At the mBEEF level, a (100)-oriented surface of NiAl2 (I4/mmm) (thickness t = 6.0 Å) shows a work function of 4.59 eV. According to DFT-LDA, Ta3Nb5Co8 (Cm) (remark: doubtful: it includes the strain energy of another functional's geometry) has an E_f of -0.22 eV per atom. At the DFT-LDA level, Ti_{Sc} (4-fold site) in Sc2I3 (C2/m) (dopant: Ti, 25%) shows a calculated gap between the highest occupied and lowest unoccupied levels of 0.000 eV. At the PET-OMat-S (machine-learned potential) level, a (110)-oriented surface of La2Rh2Ga (Cmce) (thickness t = 7.6 Å) shows an E_surf of 0.97 J/m2. At the HSE level, a (100)-oriented surface of CoNbGe2 (P4/nmm) (thickness t = 9.2 Å) (remark: doubtful: it includes the strain energy of another functional's geometry) shows an E_surf of 2.07 J/m2. According to PET-OMat-S (machine-learned potential), a (100)-oriented surface of TaNb6Ru7 (C2/m) (thickness t = 9.2 Å) has an E_surf of 2.30 J/m2. According to r²SCAN, Va_{Si}^{0} (site 4 of 5) in Sn3Si5 (P3m1) (in the tin-rich limit, using a cell of 32 atoms) has an E_f of -0.11 eV. At the r²SCAN level, Zn substituting for Na in NaBeAs (P63/mmc) (1 in 8) shows a substitution energy of 2.41 eV. At the mBEEF level, Cr substituting for Si in TaSi2 (P3212) (1 in 18) (remark: doubtful: it includes the strain energy of another functional's geometry) shows a substitution energy of 1.59 eV. At the r²SCAN level, Nb5TiC6 (C2/m) shows an E_f of -0.77 eV per atom. According to r2SCAN0, Li3NbO4 (Pmn2_1) has a calculated largest spacing between adjacent energy levels near the Fermi level of 8.250 eV and a calculated gap between the highest occupied and lowest unoccupied levels of 8.250 eV. At the HISS level, Mn_{Fe} in Cs2RbFeF6 (Fm-3m) (substituted fraction x = 1/4) shows a M_tot per cell of 19 Bohr magnetons and a largest atomic spin magnetic moment of 4.332 Bohr magnetons. At the HSE level, Ag substituting for Rh in TiVRhGa (F-43m) (1 in 8) shows a calculated largest spacing between adjacent energy levels near the Fermi level of 0.709 eV, a calculated gap between the highest occupied and lowest unoccupied levels of 0.709 eV, a M_tot per cell of 26 Bohr magnetons and a largest atomic spin magnetic moment of 2.526 Bohr magnetons. At the r2SCAN+D3(BJ) level, Ca_{Rh} in Ti2Rh (I4/mmm) (dopant: Ca, 11.1%) shows a DOS near E_F (about ±0.4 eV) of 0.712 states/eV per atom. At the GGA-PBEsol level, the (0001) surface of hexagonal K3Bi (P63/mmc) (10.9 Å film) shows an E_surf of 0.19 J/m2. According to GGA-PBEsol, ScPdAuZn (F-43m) has an elastic constant C44 of 50.85 GPa and a Voigt-Reuss-Hill Poisson ratio ν_VRH of 0.406. At the N12 level, Va_{F}^{0} (site 4 of 6) in CsSnGaF6 (P1) (cell size N_atoms = 27) shows a M_tot per cell of 1 Bohr magnetons and a largest atomic spin magnetic moment of 0.234 Bohr magnetons. According to r²SCAN, a (10-10)-oriented surface of Zr6PdTe2 (P-62m) (thickness t = 6.7 Å) has a DOS near E_F (about ±0.2 eV) of 1.540 states/eV per atom. At the SevenNet-0 (machine-learned potential) level, KPO2F2 (Pnma) shows an E_f of -2.52 eV per atom. According to HSE, Hg_{Al} (12-fold site) in Au7Al5 (C2/m) (substituted fraction x = 1/15) has a DOS near E_F (about ±0.4 eV) of 0.223 states/eV per atom. According to PET-MAD-S 1.6 (machine-learned potential), IrRhAl6 (C2/m) has a speed of sound (shear waves, polycrystal) of 3.099 km/s and a θ_D from the mean sound velocity of 415.7 K. At the MACE-MPA-0 (machine-learned potential) level, LaYNi7 (R3m) shows a Voigt–Reuss–Hill shear modulus of 51.66 GPa, an aggregate Young's modulus Y (VRH) of 135.9 GPa, a maximum zone-centre vibrational frequency of the computational cell of 280.5 cm-1, an energy relative to the composition-weighted average of Y2Ni7 and La2Ni7 in their R-3m forms of 5.825 meV atom⁻¹, a Voigt-Reuss-Hill Poisson ratio ν_VRH of 0.315 and a v_L (polycrystal) of 4.883 km/s. At the HSE level, the (11-20) surface of In4GaTe3Se2 (R-3m) (6.3 Å film) shows a work function of 4.59 eV. According to r2SCAN+rVV10, the (110) surface of CoNi3Cu2 (P4mm) (7.0 Å film) (remark: doubtful: it includes the strain energy of another functional's geometry) has an E_surf of 2.55 J/m2.